Simulation summary

formula, space group, case, method, remark, result, experiment
Ag1 Cu1 Fr2 O4, Amm2, "uniaxial strain ∥ [100]: +3%, transverse dimensions constant", HSE06 hybrid DFT, -, mean nearest-neighbour (NN) spacing 2.156 Å; minimum first-shell distance around O 1.837 Å; longest O bond length in the first coordination shell 2.004 Å, -
I6 K1 Rb2 Y1, R-3, -, r2SCAN meta-GGA, doubtful, CBM effective mass 2.54 m₀, -
Al3 C2 Ga1 O2, Fmm2, uniaxially strained by -0.8% along [010], HISS, -, "calculated direct gap Eg,dir 2.910 eV; strain-induced change in total energy 0.580 meV/atom; applied uniaxial stress (σ > 0 for tension) -2.058 GPa", -
Ca1 O6 Pb2 Sr1, Pmc2_1, -, r2SCAN+rVV10, doubtful, harmonic mean of the directional hole effective masses 1.010 m₀, -
Be1 Mn1 O4 Zn2, I-42m, -, CAM-B3LYP, -, largest atomic spin magnetic moment 4.258 μB, -
As1 In4 N3, Pm-3m, -, HISS, -, "near-Fermi-level density of states (DOS, window half-width ≈ 0.4 eV) 0.119 states/eV per atom; largest normal-mode wavenumber at the simulation cell's Brillouin-zone center 358.3 1/cm", -
Cd4 Mg1 O5, I4/m, -, DFT (PBEsol), without LO-TO splitting, highest phonon wavenumber at q = 0 (without LO–TO splitting) 421 1/cm, -
Zr2MoRu, Fm-3m, -, HSE06 hybrid DFT, without LO-TO splitting, highest phonon wavenumber at q = 0 (without LO–TO splitting) 206 1/cm, -
Hf2AlSi2, Immm, -1.6% biaxial strain in the (010) plane, r2SCAN meta-GGA, -, longest Hf bond length in the first coordination shell 3.452 Å; strain perpendicular to the (010) plane 1.648 %, -
Ta2CrIr, P4/mmm, -3.6% biaxial strain in the (001) plane, BLYP, -, calculated VBM–CBM gap 0.0 eV, -
Lu4 N3, I4/mmm, -, DFT (PBEsol), -, stiffness matrix element C33 305.4 GPa; stiffness matrix element C44 108.3 GPa; ν_VRH 0.195; polycrystalline P-wave velocity 5.064 km s⁻¹; S-wave velocity of the polycrystalline material 3.118 km s⁻¹; Debye temperature from elastic constants 415.7 K, -
alumina, C2/m, at the lattice parameters of Ga2O3, MS-B86bl, -, "calculated direct gap Eg,dir 4.469 eV", "unstrained Al2O3 (sapphire, R-3c): band gap 8.86 eV (perpendicular orientation)"